Simulation summary

| compound | system | theory | remark | result |
|---|---|---|---|---|
| bare WC(0001), ending in W | ordered monolayer of the carboxylic acid C9H18O2 (R-COOH → RCOO* + ½ H2, R = octyl), grafting density 3.9 molecules/nm², 2 per simulation cell | optB88-vdW on rev-vdW-DF2 geometries | not checked against measurements; a carboxylate has bent over, and binds through its carbon too | reaction energy per molecule relative to the uncoated surface and gas-phase molecules (negative = favorable) -2.84 eV |
| bare NiAl(110) surface | ordered monolayer of the thiol C10H5F17S (R-SH → RS* + ½ H2, R = 1H,1H,2H,2H-perfluorodecyl), grafting density 3.46 molecules/nm², 2 per simulation cell | rev-vdW-DF2 | not checked against measurements | reaction energy per molecule relative to the uncoated surface and gas-phase molecules (negative = favorable) -1.76 eV; reaction energy per unit area relative to the uncoated surface and gas-phase molecules (negative = favorable) -6.1 eV/nm²; work function of the bare surface 4.92 eV |
| diamond(111), with one H on each top C atom | ordered monolayer of the alkene C10H20 (C-H* + R-CH=CH2 → C-CH2CH2R*, R = octyl), 3.65 molecules per nm², 1 per cell | r²SCAN+rVV10 on rev-vdW-DF2 geometries | not checked against measurements | reaction energy per molecule relative to the uncoated surface and gas-phase molecules (negative = favorable) -0.94 eV |
| HfO₂(001) (monoclinic), hydroxylated, 7.6 bridging OH·nm⁻² | ordered monolayer of the silanetriol C4H12O3Si (O-H* + R-Si(OH)3 → O-Si(OH)2R* + H2O, R = butyl), grafting density 3.79 molecules/nm², 1 per simulation cell | rev-vdW-DF2 | not checked against measurements; the silanes aren't cross-linked | reaction energy per molecule relative to the uncoated surface and gas-phase molecules (negative = favorable) -1.29 eV; reaction energy per unit area relative to the uncoated surface and gas-phase molecules (negative = favorable) -4.9 eV/nm² |
| clean Cu(100) single-crystal surface | ordered monolayer of the alcohol C8H18O (R-OH → RO* + ½ H2, R = octyl), grafting density 3.94 molecules/nm², 1 per simulation cell | BEEF-vdW on rev-vdW-DF2 geometries | not checked against measurements | reaction energy per molecule relative to the uncoated surface and gas-phase molecules (negative = favorable) -0.67 eV; work function of the bare surface 4.73 eV |
| unpassivated (010) face of β-Ga₂O₃ | ordered monolayer of the sulfonic acid C8H18O3S (R-SO3H → RSO3* + H*, R = octyl, H* on a surface anion), grafting density 2.91 molecules/nm², 2 per simulation cell | r²SCAN+rVV10 on rev-vdW-DF2 geometries | not checked against measurements; the uncoated surface has a lower, rebuilt form | reaction energy per molecule relative to the uncoated surface and gas-phase molecules (negative = favorable) -3.83 eV |
| bare w-ZnO(101̄0) | ordered monolayer of C6H6O (R-OH → RO* + H*, R = phenyl, H* on a surface anion), grafting density 2.98 molecules/nm², 1 per simulation cell | r²SCAN+rVV10 on rev-vdW-DF2 geometries | not checked against measurements | reaction energy per molecule relative to the uncoated surface and gas-phase molecules (negative = favorable) -2.38 eV |
| bare Re(0001) | ordered monolayer of the thiol C10H5F17S (R-SH → RS* + ½ H2, R = 1H,1H,2H,2H-perfluorodecyl), 3.81 molecules per nm², 1 per cell | BEEF-vdW on rev-vdW-DF2 geometries | not checked against measurements | reaction energy per molecule relative to the uncoated surface and gas-phase molecules (negative = favorable) -2.38 eV; work function of the bare surface 5.24 eV |
| bare TiN(100) surface | ordered monolayer of the thiol C7H8S (R-SH → RS* + ½ H2, R = benzyl), grafting density 4.48 molecules/nm², 2 per simulation cell | BEEF-vdW on rev-vdW-DF2 geometries | not checked against measurements | reaction energy per molecule relative to the uncoated surface and gas-phase molecules (negative = favorable) -1.12 eV; work function of the bare surface 3.14 eV |
| bare Ta(110) | ordered monolayer of the alkyne C20H38 (R-C≡CH → RCC* + ½ H2, R = octadecyl), 5.21 molecules per nm², 2 per cell | BEEF-vdW on rev-vdW-DF2 geometries | not checked against measurements | reaction energy per molecule relative to the uncoated surface and gas-phase molecules (negative = favorable) -4.62 eV; work function of the bare surface 5.01 eV |
| bare GaN(10-10) | ordered monolayer of the carboxylic acid C12H22O2 (R-COOH → RCOO* + H*, R = undec-10-enyl, H* on a surface anion), 4.06 molecules per nm², 2 per cell | r²SCAN+rVV10 on rev-vdW-DF2 geometries | not checked against measurements | reaction energy per molecule relative to the uncoated surface and gas-phase molecules (negative = favorable) -4.11 eV |
| bare rutile SnO₂(110) | ordered monolayer of the alcohol C18H38O (R-OH → RO* + H*, R = octadecyl, H* on a surface anion), grafting density 3.11 molecules/nm², 2 per simulation cell | rev-vdW-DF2 | not checked against measurements; sensitive to the slab's thickness | reaction energy per molecule relative to the uncoated surface and gas-phase molecules (negative = favorable) -3.14 eV; reaction energy per unit area relative to the uncoated surface and gas-phase molecules (negative = favorable) -9.8 eV/nm² |
| bare RuAl(110) surface | ordered monolayer of the phosphonic acid C11H23O3P (R-PO(OH)2 → RPO3H* + ½ H2, R = undec-10-enyl), grafting density 3.19 molecules/nm², 2 per simulation cell | BEEF-vdW on rev-vdW-DF2 geometries | not checked against measurements; r2SCAN+rVV10's magnetism here may be an artefact | reaction energy per molecule relative to the uncoated surface and gas-phase molecules (negative = favorable) -2.23 eV; work function of the bare surface 4.91 eV |
| bare Pt(111) | ordered monolayer of the alkyne C10H18 (R-C≡CH → RCC* + ½ H2, R = octyl), 4.28 molecules per nm², 2 per cell | BEEF-vdW on rev-vdW-DF2 geometries | not checked against measurements | reaction energy per molecule relative to the uncoated surface and gas-phase molecules (negative = favorable) -1.12 eV; work function of the bare surface 5.92 eV |
| clean Ag(111) single-crystal surface | ordered monolayer of the alkyne C14H26 (R-C≡CH → RCC* + ½ H2, R = dodecyl), grafting density 4.63 molecules/nm², 1 per simulation cell | BEEF-vdW on rev-vdW-DF2 geometries | not checked against measurements | reaction energy per molecule relative to the uncoated surface and gas-phase molecules (negative = favorable) -0.41 eV; work function of the bare surface 4.65 eV |
| H-passivated Ge(111) surface with one H per top-layer Ge | ordered monolayer of the alkene C20H40 (Ge-H* + R-CH=CH2 → Ge-CH2CH2R*, R = octadecyl), grafting density 4.81 molecules/nm², 2 per simulation cell | r²SCAN+rVV10 on rev-vdW-DF2 geometries | not checked against measurements | reaction energy per molecule relative to the uncoated surface and gas-phase molecules (negative = favorable) -2.98 eV |
| clean Co(0001) single-crystal surface | ordered monolayer of the phosphonic acid C18H39O3P (R-PO(OH)2 → RPO3* + H2, R = octadecyl), grafting density 4.76 molecules/nm², 1 per simulation cell | BEEF-vdW on rev-vdW-DF2 geometries | not checked against measurements | reaction energy per molecule relative to the uncoated surface and gas-phase molecules (negative = favorable) -1.97 eV; work function of the bare surface 5.13 eV |
| clean Au(111) single-crystal surface | ordered monolayer of the sulfonic acid C10H5F17O3S (R-SO3H → RSO3* + ½ H2, R = 1H,1H,2H,2H-perfluorodecyl), grafting density 3.43 molecules/nm², 1 per simulation cell | optB88-vdW on rev-vdW-DF2 geometries | not checked against measurements; without the herringbone reconstruction | reaction energy per molecule relative to the uncoated surface and gas-phase molecules (negative = favorable) -1.44 eV |
| clean Rh(111) single-crystal surface | ordered monolayer of the thiol C11H25NS (R-SH → RS* + ½ H2, R = 11-aminoundecyl), grafting density 4.02 molecules/nm², 1 per simulation cell | r²SCAN+rVV10 on rev-vdW-DF2 geometries | not checked against measurements | reaction energy per molecule relative to the uncoated surface and gas-phase molecules (negative = favorable) -3.18 eV; work function of the bare surface 5.24 eV |
| bare tetragonal SrTiO3(001), SrO-ended | ordered monolayer of C6H6O (R-OH → RO* + H*, R = phenyl, H* on a surface anion), grafting density 3.3 molecules/nm², 1 per simulation cell | BEEF-vdW on rev-vdW-DF2 geometries | not checked against measurements | reaction energy per molecule relative to the uncoated surface and gas-phase molecules (negative = favorable) -1.61 eV |
| bare rutile TiO₂(110) | ordered monolayer of the phosphonic acid C11H23O3P (R-PO(OH)2 → RPO3H* + H*, R = undec-10-enyl, H* on a surface anion), grafting density 2.61 molecules/nm², 1 per simulation cell | BEEF-vdW on rev-vdW-DF2 geometries | not checked against measurements; sensitive to the slab's thickness | reaction energy per molecule relative to the uncoated surface and gas-phase molecules (negative = favorable) -2.60 eV |
| clean Al(111) single-crystal surface | ordered monolayer of the thiol C11H25NS (R-SH → RS* + ½ H2, R = 11-aminoundecyl), grafting density 4.84 molecules/nm², 1 per simulation cell | r²SCAN+rVV10 on rev-vdW-DF2 geometries | not checked against measurements; a thicker slab binds a little more weakly | reaction energy per molecule relative to the uncoated surface and gas-phase molecules (negative = favorable) -2.04 eV |
| pristine (1̄11) facet of monoclinic-phase ZrO₂ | ordered monolayer of the sulfonic acid C6H6O3S (R-SO3H → RSO3* + H*, R = phenyl, H* on a surface anion), grafting density 4.51 molecules/nm², 2 per simulation cell | r²SCAN+rVV10 on rev-vdW-DF2 geometries | not checked against measurements | reaction energy per molecule relative to the uncoated surface and gas-phase molecules (negative = favorable) -2.77 eV |